Relaxed structures from a DFT study of a Ga vacancy near the interface of Al2O3 on Ga-terminated GaAs(001)

They can include metastable forms and reference structures, such as a clean host or a free molecule. Learned potentials proposed many of the starting structures, and made any amorphous part.

A periodic cell (Al56As48Ga55H2O95, charge -1), relaxed in r2SCAN:
256
Lattice="11.3358 0 0 0 11.3358 0 -0.0466 0.1965 31.2178" pbc="T T T"
O 1.737 4.088 0.249
Ga 8.658 8.696 0.172
Ga 2.565 8.82 0.242
Ga 8.159 2.741 0.271
Ga 5.789 5.496 0.335
Ga 0.124 11.255 0.324
Ga 5.262 0.469 0.5
Ga 2.859 2.904 0.995
As 9.812 4.287 1.389
As 1.257 7.148 1.478
As 7.057 7.259 1.491
As 4.095 10.053 1.707
As 9.891 10.055 1.746
As 1.335 1.33 1.921
As 6.962 1.453 1.88
As 4.368 4.436 1.968
Ga 8.458 5.733 2.933
Ga 11.217 2.96 3.008
Ga 5.599 8.601 3.013
Ga 2.694 5.842 3.052
Ga 11.294 8.528 3.065
Ga 8.445 0.038 3.211
Ga 5.701 2.957 3.348
Ga 2.781 11.342 3.312
As 9.843 1.556 4.515
As 1.328 4.347 4.454
As 9.851 7.116 4.454
As 4.154 7.229 4.473
As 6.997 9.945 4.532
As 4.205 1.497 4.625
As 7.136 4.424 4.581
As 1.319 9.916 4.595
Ga 11.255 0.092 5.931
Ga 2.741 2.947 5.95
Ga 11.274 5.743 5.925
Ga 5.596 5.809 5.905
Ga 8.443 8.528 5.925
Ga 5.624 0.055 6
Ga 8.477 2.942 6
Ga 2.769 8.565 6.009
As 1.34 1.498 7.35
As 4.19 4.383 7.314
As 9.845 9.987 7.328
As 7.051 1.494 7.37
As 9.894 4.344 7.393
As 1.325 7.151 7.394
As 7.021 7.16 7.375
As 4.197 9.979 7.396
Ga 5.6 2.938 8.728
Ga 2.761 0.074 8.779
Ga 8.463 0.055 8.792
Ga 11.279 2.903 8.806
Ga 8.456 5.747 8.806
Ga 2.792 5.768 8.793
Ga 5.621 8.571 8.825
Ga 11.235 8.598 8.823
As 4.192 1.525 10.115
As 9.875 1.461 10.22
As 1.367 4.337 10.167
As 7.058 4.282 10.177
As 4.184 7.183 10.232
As 1.356 10 10.217
As 7.025 10.022 10.21
As 9.789 7.197 10.271
Ga 2.74 2.86 11.549
Ga 5.571 0.121 11.577
Ga 5.61 5.678 11.558
Ga -0.001 5.796 11.589
Ga 8.442 2.848 11.655
Ga 2.847 8.705 11.708
Ga 11.292 11.402 11.68
Ga 8.319 8.609 11.755
As 4.181 4.24 12.896
As 9.952 4.31 12.937
As 1.44 7.141 13.045
As 7.042 1.421 13.087
As 1.406 1.498 13.079
As 6.857 7.059 13.148
As 9.893 9.945 13.106
As 4.416 9.996 13.055
Ga 8.498 5.662 14.299
Ga 3.032 0.114 14.362
Ga 5.552 2.905 14.383
Ga 3.131 5.86 14.388
Ga 0.088 3.066 14.458
Ga 0.002 8.493 14.502
Ga 8.478 11.314 14.567
As 5.009 7.527 14.875
As 7.02 4.359 15.652
As 1.693 9.889 15.738
As 10.014 1.514 15.777
As 1.575 4.449 15.923
As 9.833 7.026 15.852
As 4.186 1.604 15.982
As 7.076 9.935 16.008
Ga 5.669 6.1 16.729
Ga 0.335 0.163 16.943
Ga 8.31 2.821 16.892
Ga 5.914 0.344 17.201
Ga 0.21 5.98 17.298
Ga 8.213 8.184 17.312
Ga 2.461 2.737 17.549
H 4.582 5.429 17.616
Ga 2.518 8.781 17.831
O 7.045 1.76 17.903
O 6.699 7.231 17.913
O 0.905 7.711 17.951
O 1.353 1.24 18.183
O 11.231 10.41 18.427
O 8.743 3.671 18.46
O 4.233 8.375 18.538
O 4.827 11.22 18.676
Al 11.063 8.71 18.824
O 11.29 5.072 18.908
O 9.421 8.009 18.881
O 2.887 3.873 18.998
O 2.365 10.044 19.288
Al 7.57 2.45 19.482
Al 5.808 7.574 19.456
Al 1.123 11.332 19.563
Al 10.048 3.888 19.676
Al 4.124 9.752 19.745
O 6.366 3.787 20.029
Al 5.232 0.803 20.079
Al 4.375 4.031 20.111
Al 1.396 4.748 20.11
O 4.899 6.023 20.172
O 6.935 0.761 20.329
O 1.882 6.599 20.282
O 9.121 2.348 20.369
O 0.354 3.166 20.359
O 7.304 6.906 20.392
O 6.054 9.3 20.356
Al 8.849 7.678 20.569
O -0.008 8.619 20.601
O 4.363 2.222 20.711
O 9.038 4.94 20.845
Al 7.217 5.195 20.779
O 10.886 11.295 20.768
O 1.857 0.886 21.037
Al 3.47 6.69 21.016
O 3.866 8.431 21.115
O 8.719 9.36 21.113
Al 7.323 10.497 21.172
O 4.323 11.008 21.175
O 3.066 4.646 21.284
Al 9.734 1.137 21.367
Al 0.573 7.081 21.399
O 0.298 5.301 21.645
Al 10.387 9.81 21.586
Al 0.904 2.219 21.693
Al 3.416 1.14 21.806
O 9.87 7.146 22.049
O 8.573 0.231 22.231
Al 5.007 9.27 22.232
Al 9.983 5.274 22.382
O 6.732 5.191 22.502
O 10.771 1.841 22.64
O 6.467 10.311 22.817
O 2.136 2.77 22.855
O 3.537 6.563 22.899
Al 2.948 4.49 23.042
O 1.041 7.682 23.018
O 6.026 7.867 23.022
O 6.664 2.111 23.253
O 9.014 3.859 23.305
Al 5.375 6.183 23.315
O 10.737 9.693 23.324
O 3.976 0.846 23.459
Al 7.226 3.796 23.496
O 4.602 4.377 23.621
O 3.703 9.406 23.582
Al 7.651 0.348 23.745
Al 10.634 7.625 23.816
Al 2.634 7.916 23.791
Al 9.834 2.466 24.007
O 10.622 5.83 24.023
Al 7.127 8.861 24.072
O 1.481 0.694 24.293
Al 5.325 1.624 24.269
Al 0.365 10.676 24.469
Al 3.063 10.895 24.458
Al 1.523 2.583 24.625
O 2.001 4.469 24.577
O 8.227 10.194 24.569
O 8.756 7.813 24.676
O 8.749 1.398 24.836
O 11.143 3.092 24.976
O 1.746 9.69 25.012
O 6.807 4.214 25.146
O 5.288 6.287 25.071
O 6.406 0.498 25.2
Al 4.995 4.456 25.403
Al 10.869 4.817 25.4
O 4.671 2.647 25.518
O 2.319 7.19 25.476
Al 9.464 9.386 25.502
O 11.002 8.169 25.57
O 6.095 8.959 25.61
O 10.594 10.779 25.824
O 3.971 11.392 25.94
Al 2.235 5.473 26.037
Al 1.316 8.467 26.231
O 9.382 5.134 26.327
Al 5.842 7.337 26.333
Al 7.784 1.151 26.414
O 2.021 2.313 26.381
Al 5.638 10.526 26.369
Al 8.953 7.099 26.498
Al 3.694 1.729 26.606
O 3.749 4.866 26.647
Al 7.595 4.572 26.706
O 0.612 5.247 26.751
O 7.327 6.507 26.809
O 7.914 2.783 27.034
O 8.859 8.912 27.095
O 4.606 7.235 27.582
Al 10.53 11.089 27.553
O 6.677 11.491 27.604
O 9.069 0.689 27.797
Al 0.853 2.301 27.779
O 6.042 4.527 27.791
O 2.076 9.018 27.752
O 4.819 9.838 27.847
O 0.693 0.555 28.018
O 10.665 3.163 27.993
O 9.931 6.919 27.996
Al 10.392 5.178 28.102
O 4.343 1.677 28.221
Al 4.5 5.54 28.263
Al 9.004 2.653 28.428
Al 3.733 8.536 28.388
O 10.997 9.697 28.505
O 8.617 4.515 28.742
Al 9.641 8.549 28.769
Al 4.814 11.31 28.779
Al 1.412 10.351 28.922
O 1.854 2.841 29.122
O 3.01 5.398 29.099
Al 7.682 11.454 29.219
Al 6.94 4.853 29.289
O 3.009 11.294 29.291
Al 3.129 1.721 29.541
O 0.088 5.345 29.586
O 5.667 6.023 29.733
O 8.415 9.841 29.71
Al 1.704 4.582 29.795
O 8.274 1.846 29.874
O 3.502 8.486 30.066
O 6 11.447 30.083
H 10.773 0.955 30.399
O 9.774 7.725 30.469
O 1.162 10.138 30.703
O 6.895 4.215 30.921
O 3.938 1.973 31.058
Ga 10.85 6.26 31.151

A periodic cell (Al56As48Ga55H2O95, charge -1), relaxed in r2SCAN:
256
Lattice="11.3358 0 0 0 11.3358 0 -0.0466 0.1965 31.2178" pbc="T T T"
O 1.742 4.069 0.248
Ga 8.668 8.686 0.17
Ga 2.573 8.804 0.239
Ga 8.165 2.728 0.271
Ga 5.799 5.482 0.338
Ga 0.135 11.237 0.329
Ga 5.267 0.448 0.499
Ga 2.865 2.887 0.996
As 9.824 4.266 1.394
As 1.269 7.128 1.482
As 7.076 7.238 1.496
As 4.11 10.023 1.715
As 9.903 10.033 1.751
As 1.347 1.308 1.928
As 6.973 1.43 1.88
As 4.379 4.415 1.969
Ga 8.47 5.707 2.941
Ga 11.227 2.932 3.019
Ga 5.619 8.566 3.025
Ga 2.705 5.815 3.061
Ga 11.303 8.503 3.071
Ga 8.456 11.347 3.217
Ga 5.709 2.931 3.349
Ga 2.792 11.315 3.315
As 9.858 1.52 4.531
As 1.347 4.31 4.468
As 9.864 7.088 4.464
As 4.183 7.179 4.49
As 7.011 9.916 4.546
As 4.217 1.467 4.631
As 7.147 4.389 4.589
As 1.334 9.885 4.603
Ga 5.605 5.74 5.945
Ga 11.289 5.71 5.929
Ga 8.451 8.49 5.942
Ga 11.271 0.052 5.952
Ga 2.755 2.903 5.973
Ga 8.485 2.905 6.008
Ga 2.806 8.538 6
Ga 5.638 11.366 6.01
As 1.361 1.453 7.385
As 7.059 1.461 7.392
As 4.219 4.279 7.381
As 9.904 4.306 7.391
As 1.388 7.105 7.368
As 7.011 7.129 7.39
As 9.86 9.948 7.351
As 4.203 9.968 7.409
Ga 11.282 2.864 8.814
Ga 2.821 5.715 8.8
Ga 8.442 5.692 8.794
Ga 5.607 8.554 8.838
Ga 11.315 8.551 8.779
Ga 2.791 11.382 8.839
Ga 8.463 11.363 8.81
Ga 5.618 2.821 8.852
As 9.88 7.135 10.146
As 9.874 1.432 10.234
As 1.403 4.271 10.165
As 7.038 4.271 10.221
As 4.201 7.135 10.244
As 7.068 9.941 10.228
As 1.37 9.97 10.249
As 4.234 1.359 10.323
Ga 11.284 5.692 11.523
Ga 2.799 2.886 11.62
Ga 8.464 8.482 11.633
Ga 8.408 2.805 11.655
Ga 5.74 5.802 11.66
Ga 2.745 8.519 11.7
Ga 11.305 11.396 11.702
Ga 5.677 11.2 11.813
As 9.921 4.258 12.929
As 4.171 4.393 12.942
As 1.248 7.098 13.016
As 1.43 1.497 13.087
As 6.972 7.321 13.098
As 9.841 9.982 13.061
As 6.984 1.437 13.171
As 4.2 9.671 13.339
Ga 8.484 5.781 14.15
Ga 5.454 2.979 14.418
Ga 2.869 5.893 14.405
Ga 0.041 3.041 14.466
Ga 11.235 8.561 14.483
Ga 2.894 11.419 14.493
Ga 8.449 11.333 14.592
As 4.115 7.845 15.346
As 6.921 4.561 15.552
As 9.852 1.642 15.801
As 9.801 7.036 15.824
As 1.412 10.044 15.793
As 1.478 4.437 15.939
As 4.144 1.612 15.998
As 7.043 9.976 16.029
Ga 5.628 6.367 16.599
Ga 8.159 3.029 16.877
Ga 0.122 0.306 17.002
Ga 5.905 0.391 17.219
H 4.356 5.784 17.326
Ga 0.178 6.033 17.296
Ga 8.241 8.234 17.294
Ga 2.433 2.751 17.554
Ga 2.589 8.776 17.63
O 6.969 1.874 17.884
O 6.686 7.3 17.865
O 0.927 7.736 17.903
O 1.28 1.302 18.187
O 8.684 3.765 18.467
O 11.162 10.464 18.454
O 4.255 8.414 18.559
O 4.804 11.252 18.676
Al 11.111 8.745 18.806
O 11.269 5.111 18.903
O 9.452 8.04 18.855
O 2.904 3.9 18.972
O 2.334 10.059 19.204
Al 5.799 7.629 19.433
Al 7.548 2.483 19.475
Al 1.119 11.349 19.538
Al 10.03 3.922 19.658
Al 4.048 9.778 19.733
O 6.347 3.818 20.035
Al 5.217 0.815 20.086
Al 4.372 4.041 20.112
Al 1.383 4.778 20.102
O 4.897 6.061 20.137
O 6.927 0.786 20.303
O 9.131 2.349 20.301
O 0.349 3.2 20.338
O 1.873 6.613 20.269
O 7.318 6.934 20.337
O 6.054 9.326 20.385
Al 8.862 7.712 20.539
O 0.005 8.641 20.589
O 4.361 2.241 20.717
O 9.028 4.948 20.85
Al 7.212 5.232 20.762
O 10.898 11.323 20.788
O 1.858 0.915 21.005
Al 3.468 6.721 20.987
O 3.832 8.465 21.113
O 8.729 9.39 21.097
Al 7.326 10.523 21.166
O 4.295 11.027 21.172
Al 9.729 1.163 21.346
O 3.065 4.665 21.267
Al 0.571 7.102 21.391
O 0.297 5.321 21.644
Al 10.4 9.83 21.574
Al 0.896 2.24 21.664
Al 3.397 1.174 21.81
O 9.873 7.168 22.029
O 8.561 0.27 22.215
Al 5.008 9.301 22.202
Al 9.979 5.295 22.376
O 6.73 5.226 22.488
O 10.759 1.887 22.615
O 2.142 2.776 22.831
O 6.467 10.343 22.814
O 3.542 6.577 22.878
Al 2.953 4.506 23.024
O 1.044 7.7 23.009
O 6.024 7.894 23.007
O 6.661 2.136 23.246
O 9.005 3.885 23.303
Al 5.373 6.211 23.301
O 10.736 9.705 23.317
O 3.975 0.866 23.458
Al 7.216 3.824 23.483
O 4.607 4.391 23.607
O 3.708 9.425 23.575
Al 7.65 0.367 23.736
Al 10.637 7.647 23.806
Al 2.643 7.932 23.771
Al 9.828 2.489 23.994
O 10.619 5.851 24.016
Al 7.122 8.883 24.06
O 1.475 0.708 24.275
Al 5.326 1.643 24.262
Al 3.066 10.908 24.45
Al 0.365 10.688 24.462
Al 1.523 2.594 24.608
O 2.009 4.476 24.561
O 8.229 10.212 24.561
O 8.757 7.83 24.668
O 8.751 1.414 24.826
O 11.144 3.109 24.96
O 1.748 9.709 25.01
O 6.804 4.231 25.138
O 5.285 6.305 25.058
O 6.407 0.517 25.195
Al 4.992 4.473 25.389
Al 10.868 4.833 25.389
O 4.67 2.664 25.513
O 2.325 7.203 25.458
Al 9.462 9.399 25.495
O 11.005 8.182 25.563
O 6.097 8.972 25.602
O 10.594 10.79 25.818
O 3.972 11.404 25.934
Al 2.239 5.485 26.019
Al 1.323 8.476 26.218
O 9.383 5.142 26.322
Al 5.845 7.349 26.324
Al 7.787 1.161 26.406
O 2.021 2.32 26.369
Al 5.638 10.539 26.359
Al 8.956 7.109 26.49
Al 3.696 1.741 26.599
O 3.752 4.882 26.64
Al 7.595 4.581 26.697
O 0.616 5.26 26.737
O 7.33 6.516 26.799
O 7.918 2.793 27.03
O 8.865 8.92 27.091
Al 10.534 11.092 27.548
O 4.615 7.24 27.581
O 6.679 11.498 27.599
O 2.079 9.019 27.745
O 9.072 0.693 27.791
Al 0.858 2.303 27.77
O 6.05 4.535 27.792
O 4.822 9.844 27.837
O 0.697 0.557 28.014
O 10.671 3.167 27.984
O 9.935 6.924 27.989
Al 10.399 5.183 28.096
O 4.344 1.682 28.216
Al 4.51 5.544 28.261
Al 9.009 2.659 28.422
Al 3.738 8.542 28.38
O 11.001 9.703 28.504
O 8.629 4.518 28.745
Al 9.648 8.551 28.764
Al 4.821 11.315 28.769
Al 1.417 10.35 28.918
O 1.859 2.838 29.116
O 3.03 5.384 29.11
Al 7.688 11.453 29.212
Al 6.95 4.852 29.29
O 3.015 11.292 29.286
Al 3.132 1.718 29.538
O 0.099 5.345 29.581
O 5.682 6.024 29.738
O 8.421 9.838 29.711
Al 1.714 4.574 29.795
O 8.282 1.844 29.869
O 3.508 8.481 30.058
O 6.005 11.444 30.077
H 10.778 0.94 30.409
O 9.785 7.719 30.466
O 1.173 10.126 30.702
O 6.903 4.204 30.92
O 3.942 1.954 31.06
Ga 10.857 6.25 31.149

A periodic cell (Al56As48Ga55H2O95, charge +1), relaxed in r2SCAN:
256
Lattice="11.3358 0 0 0 11.3358 0 -0.0466 0.1965 31.2178" pbc="T T T"
Ga 8.667 8.709 0.171
Ga 2.571 8.832 0.244
Ga 8.165 2.752 0.265
O 1.75 4.115 0.255
Ga 5.793 5.514 0.331
Ga 0.129 11.268 0.317
Ga 5.271 0.489 0.496
Ga 2.872 2.924 0.987
As 9.816 4.305 1.388
As 1.26 7.167 1.481
As 7.061 7.284 1.486
As 4.098 10.079 1.705
As 9.895 10.077 1.745
As 1.34 1.354 1.91
As 6.966 1.476 1.882
As 4.373 4.462 1.968
Ga 8.464 5.761 2.914
Ga 11.227 2.987 2.989
Ga 2.699 5.868 3.042
Ga 5.609 8.636 2.996
Ga 11.302 8.557 3.054
Ga 8.454 0.065 3.202
Ga 2.787 0.038 3.297
Ga 5.711 2.989 3.337
As 1.33 4.375 4.45
As 9.854 7.148 4.444
As 9.851 1.59 4.507
As 4.169 7.264 4.46
As 6.995 9.986 4.531
As 4.207 1.535 4.615
As 7.145 4.461 4.571
As 1.328 9.951 4.587
Ga 11.265 0.13 5.906
Ga 2.746 2.983 5.93
Ga 5.606 5.849 5.88
Ga 11.278 5.779 5.904
Ga 8.445 8.563 5.894
Ga 5.633 0.115 5.987
Ga 8.489 2.985 5.976
Ga 2.796 8.612 5.98
As 1.345 1.538 7.344
As 4.198 4.427 7.298
As 9.842 10.03 7.296
As 7.05 1.571 7.371
As 9.894 4.385 7.39
As 1.357 7.19 7.358
As 7.028 7.199 7.363
As 4.207 10.039 7.39
Ga 8.467 0.114 8.739
Ga 5.608 3.03 8.731
Ga 11.264 8.642 8.733
Ga 2.774 0.134 8.766
Ga 11.283 2.944 8.783
Ga 2.805 5.807 8.759
Ga 8.446 5.782 8.786
Ga 5.644 8.634 8.789
As 4.21 1.597 10.12
As 9.862 1.512 10.196
As 1.389 4.377 10.153
As 7.021 4.396 10.242
As 9.857 7.228 10.19
As 4.188 7.251 10.202
As 1.335 10.044 10.17
As 7.056 10.078 10.18
Ga 5.575 0.152 11.533
Ga 11.317 5.797 11.545
Ga 11.316 0.139 11.62
Ga 2.764 2.936 11.55
Ga 8.412 2.885 11.615
Ga 5.62 5.892 11.633
Ga 2.825 8.74 11.614
Ga 8.477 8.691 11.606
As 9.94 4.304 12.909
As 4.226 4.352 12.962
As 1.391 7.203 13.035
As 4.311 10.066 12.961
As 1.406 1.55 13.052
As 7.002 1.464 13.074
As 7.136 7.256 13.1
As 9.96 9.995 13.055
Ga 2.527 5.434 14.243
Ga 2.965 0.134 14.324
Ga 8.535 5.664 14.283
Ga 5.561 2.948 14.437
Ga 11.292 2.961 14.413
Ga 8.493 11.344 14.434
Ga -0.016 8.555 14.539
As 5.826 8.317 14.898
As 6.973 4.473 15.668
As 9.932 1.465 15.806
As 9.855 7.012 15.85
As 1.692 9.902 15.75
As 4.154 1.599 15.946
As 1.364 4.284 16.019
As 7.288 9.948 16.137
Ga 5.733 6.449 16.524
H 4.261 6.001 16.825
Ga 8.268 2.884 16.871
Ga 0.312 0.141 16.967
Ga 5.851 0.372 17.191
Ga 0.173 5.987 17.35
Ga 8.267 8.014 17.397
Ga 2.488 2.649 17.602
O 7.049 1.737 17.844
Ga 2.512 8.77 17.85
O 6.681 7.211 17.98
O 0.901 7.698 17.953
O 1.34 1.203 18.197
O 8.742 3.667 18.446
O 11.219 10.376 18.433
O 4.246 8.403 18.477
O 4.804 11.255 18.665
O 11.28 5.064 18.931
O 9.434 7.944 18.924
Al 11.071 8.684 18.866
O 2.946 3.844 18.951
O 2.366 10.018 19.304
Al 7.569 2.407 19.465
Al 5.778 7.573 19.528
Al 1.113 11.297 19.598
Al 10.043 3.858 19.684
Al 4.154 9.75 19.726
O 6.374 3.75 20.006
Al 5.227 0.796 20.103
Al 4.381 4.005 20.116
O 4.862 5.963 20.104
Al 1.372 4.747 20.16
O 6.938 0.757 20.292
O 9.139 2.307 20.322
O 1.866 6.596 20.299
O 6.105 9.328 20.263
O 0.369 3.15 20.353
O 7.28 6.877 20.427
Al 8.828 7.644 20.625
O 0 8.609 20.627
O 4.358 2.207 20.733
O 9.039 4.91 20.845
Al 7.223 5.151 20.782
O 10.884 11.27 20.77
O 1.855 0.865 21.038
Al 3.468 6.642 21.013
O 3.998 8.36 21.044
O 8.723 9.336 21.119
Al 7.326 10.481 21.159
O 4.318 10.981 21.163
O 3.039 4.621 21.273
Al 9.734 1.12 21.365
Al 0.557 7.064 21.433
Al 10.383 9.796 21.612
Al 0.904 2.2 21.699
O 0.291 5.277 21.659
Al 3.404 1.123 21.826
O 9.87 7.115 22.059
O 8.56 0.218 22.212
Al 5.004 9.245 22.267
Al 9.974 5.241 22.404
O 6.719 5.156 22.492
O 10.763 1.835 22.629
O 6.459 10.289 22.793
O 2.15 2.736 22.854
O 3.534 6.552 22.883
Al 2.943 4.459 23.046
O 1.03 7.655 23.042
O 6.034 7.844 23.023
O 6.653 2.082 23.249
O 9.003 3.832 23.299
Al 5.373 6.159 23.325
O 10.741 9.679 23.337
O 3.982 0.8 23.458
Al 7.213 3.765 23.501
O 4.599 4.367 23.613
O 3.677 9.372 23.554
Al 7.651 0.326 23.745
Al 2.62 7.883 23.819
Al 10.626 7.597 23.852
Al 9.831 2.446 24.012
O 10.617 5.8 24.033
Al 7.139 8.826 24.085
O 1.482 0.67 24.293
Al 5.324 1.584 24.278
O 8.235 10.167 24.548
Al 0.369 10.652 24.489
Al 3.06 10.867 24.467
Al 1.523 2.56 24.638
O 2.002 4.443 24.578
O 8.763 7.791 24.679
O 8.746 1.375 24.83
O 11.142 3.071 24.975
O 1.752 9.662 25.026
O 6.798 4.197 25.145
O 5.276 6.271 25.073
O 6.413 0.468 25.199
Al 4.988 4.434 25.405
Al 10.862 4.793 25.418
O 4.658 2.624 25.504
O 2.314 7.164 25.491
Al 9.463 9.375 25.514
O 11.002 8.155 25.586
O 6.093 8.94 25.606
O 10.591 10.768 25.833
O 3.976 11.37 25.938
Al 2.232 5.444 26.05
O 9.375 5.123 26.333
Al 5.834 7.321 26.337
Al 1.316 8.445 26.257
Al 7.786 1.137 26.42
O 2.019 2.294 26.388
Al 5.644 10.506 26.382
Al 8.945 7.083 26.514
Al 3.693 1.709 26.608
O 3.749 4.839 26.649
Al 7.588 4.557 26.708
O 0.609 5.226 26.758
O 7.319 6.49 26.806
O 7.917 2.772 27.028
O 8.848 8.896 27.098
O 4.599 7.222 27.581
Al 10.534 11.085 27.563
O 6.683 11.478 27.605
O 9.072 0.685 27.803
Al 0.854 2.295 27.793
O 6.039 4.513 27.795
O 2.081 9.005 27.769
O 4.823 9.825 27.857
O 0.697 0.548 28.028
O 10.665 3.156 27.998
O 9.925 6.907 28.008
Al 10.384 5.166 28.117
O 4.346 1.663 28.22
Al 4.496 5.527 28.262
Al 9.003 2.645 28.428
Al 3.738 8.521 28.403
O 11 9.686 28.503
O 8.614 4.504 28.745
Al 9.642 8.543 28.773
Al 4.812 11.296 28.79
Al 1.415 10.345 28.928
O 1.858 2.841 29.131
O 2.996 5.408 29.083
Al 7.684 11.452 29.223
Al 6.938 4.849 29.29
O 3.012 11.29 29.306
Al 3.135 1.72 29.543
O 0.083 5.341 29.595
O 5.662 6.019 29.729
O 8.421 9.842 29.713
Al 1.703 4.585 29.795
O 8.273 1.847 29.878
O 3.519 8.487 30.084
O 6.004 11.448 30.087
H 10.773 0.968 30.397
O 9.782 7.732 30.478
O 1.16 10.141 30.71
O 6.904 4.233 30.932
O 3.949 1.99 31.056
Ga 10.855 6.269 31.15
